According to r2SCAN, the GaYF$_{6}$(01-12) surface [R-3] has a bond length of adsorbed CO of 1.118 angstrom.